First-principles data

SiF$_{3}$I adsorbed on Si-terminated t-WSi$_{2}$(112) was studied in detailed balance with unit sticking on r2SCAN+rVV10//rev-vdW-DF2 (remark: the same calculation in rev-vdW-DF2 missed its lab check on binding energies), where its log10 of the desorption rate constant in s⁻¹ (200 °C) equals 12.5, its log10 of the desorption rate constant in s⁻¹ (300 °C) equals 13.0 and its log10 of the desorption rate constant in s⁻¹ (400 °C) equals 13.4.
Within detailed balance with unit sticking on optB88-vdW//rev-vdW-DF2, F atom adsorbed on the Rh(111) surface (remark: the same calculation in rev-vdW-DF2 missed its lab check on binding energies) is found to have a log10 of the desorption rate constant in s⁻¹ (200 °C) of -25.2, a log10 of the desorption rate constant in s⁻¹ (300 °C) of -18.3 and a log10 of the desorption rate constant in s⁻¹ (400 °C) of -13.5.
Within detailed balance with unit sticking on optB88-vdW//rev-vdW-DF2, CH3Cl adsorbed on Si-terminated tetragonal MoSi2(112) (remark: the same calculation in rev-vdW-DF2 missed its lab check on binding energies) is found to have a log10 of the desorption rate constant in s⁻¹ (200 °C) of 10.7, a log10 of the desorption rate constant in s⁻¹ (300 °C) of 11.2 and a log10 of the desorption rate constant in s⁻¹ (400 °C) of 11.6.
CH$_{3}$CH(CH$_{3}$)OH on the Si-terminated (111) surface of C54-phase TiSi$_{2}$ was studied in detailed balance with unit sticking on r2SCAN+rVV10//rev-vdW-DF2 (remark: the same calculation in rev-vdW-DF2 missed its lab check on binding energies), where its log10 of the desorption rate constant in s⁻¹ (200 °C) equals 10.8, its log10 of the desorption rate constant in s⁻¹ (300 °C) equals 11.7 and its log10 of the desorption rate constant in s⁻¹ (400 °C) equals 12.3.
AlF(CH$_{3}$CH(CH$_{2}$)CH$_{3}$)2 adsorbed on the mixed Al–Co termination of CoAl(110) was studied in detailed balance with unit sticking on rev-vdW-DF2 (remark: this method missed its lab check on binding energies; some starts fell apart, so it may be short-lived), where its log10 of the desorption rate constant in s⁻¹ (200 °C) equals -1.8, its log10 of the desorption rate constant in s⁻¹ (300 °C) equals 1.9 and its log10 of the desorption rate constant in s⁻¹ (400 °C) equals 4.5.
SiH3N(CH3)2 adsorbed on Si-terminated ZrSi2(021) (axes c < a < b) was studied in detailed balance with unit sticking on optB88-vdW//rev-vdW-DF2 (remark: the same calculation in rev-vdW-DF2 missed its lab check on binding energies), where its log10 of the desorption rate constant in s⁻¹ (200 °C) equals 8.4, its log10 of the desorption rate constant in s⁻¹ (300 °C) equals 10.2 and its log10 of the desorption rate constant in s⁻¹ (400 °C) equals 11.4.
Within detailed balance with unit sticking on r2SCAN+rVV10//rev-vdW-DF2, NH3 adsorbed on Al/Ir-terminated IrAl(110) (remark: the same calculation in rev-vdW-DF2 missed its lab check on binding energies) is found to have a log10 of the desorption rate constant in s⁻¹ (200 °C) of 4.8, a log10 of the desorption rate constant in s⁻¹ (300 °C) of 6.6 and a log10 of the desorption rate constant in s⁻¹ (400 °C) of 7.8.
adsorbed RuCl₂(CO)₃ on Al-terminated RuAl(100) was studied in detailed balance with unit sticking on rev-vdW-DF2 (remark: this method missed its lab check on binding energies; some starts fell apart, so it may be short-lived), where its log10 of the desorption rate constant in s⁻¹ (200 °C) equals -28.8, its log10 of the desorption rate constant in s⁻¹ (300 °C) equals -20.7 and its log10 of the desorption rate constant in s⁻¹ (400 °C) equals -15.0.
Within detailed balance with unit sticking on optB88-vdW//rev-vdW-DF2, single-atom Br adsorbate on the mixed N+Ti termination of TiN(100) (remark: the same calculation in rev-vdW-DF2 missed its lab check on binding energies) is found to have a log10 of the desorption rate constant in s⁻¹ (200 °C) of -23.6, a log10 of the desorption rate constant in s⁻¹ (300 °C) of -17.1 and a log10 of the desorption rate constant in s⁻¹ (400 °C) of -12.5.
Within detailed balance with unit sticking on r2SCAN+rVV10//rev-vdW-DF2, AlH$_{3}$(N(CH$_{3}$)$_{3}$) on the (111) surface of copper (remark: the same calculation in rev-vdW-DF2 missed its lab check on binding energies) is found to have a log10 of the desorption rate constant in s⁻¹ (200 °C) of -3.7, a log10 of the desorption rate constant in s⁻¹ (300 °C) of -0.2 and a log10 of the desorption rate constant in s⁻¹ (400 °C) of 2.3.
Within detailed balance with unit sticking on rev-vdW-DF2, CH$_{3}$NCHC(CH$_{2}$)OH adsorbate on Ni-terminated δ-Ni$_{2}$Si(100) (lattice axes b < a < c) (remark: this method missed its lab check on binding energies) is found to have a log10 of the desorption rate constant in s⁻¹ (200 °C) of -3.1, a log10 of the desorption rate constant in s⁻¹ (300 °C) of 0.6 and a log10 of the desorption rate constant in s⁻¹ (400 °C) of 3.2.
SiCl$_{2}$I$_{2}$ on the Si-terminated (111) surface of CoSi$_{2}$ was studied in detailed balance with unit sticking on optB88-vdW//rev-vdW-DF2 (remark: the same calculation in rev-vdW-DF2 missed its lab check on binding energies), where its log10 of the desorption rate constant in s⁻¹ (200 °C) equals 10.5, its log10 of the desorption rate constant in s⁻¹ (300 °C) equals 11.6 and its log10 of the desorption rate constant in s⁻¹ (400 °C) equals 12.3.